Calculated properties

- rubidium chromium fluoride (RbCrF₆) (R3̄), under biaxial strain of -2.4% in the (0001) plane: LDA+U net magnetization 0.1 μ_B/atom
- magnesium mercury manganese telluride (MgHg₂MnTe₄) (P4̄m2): DFT (r2SCAN) (remark: not the ground state) net magnetization 0.6 μ_B/atom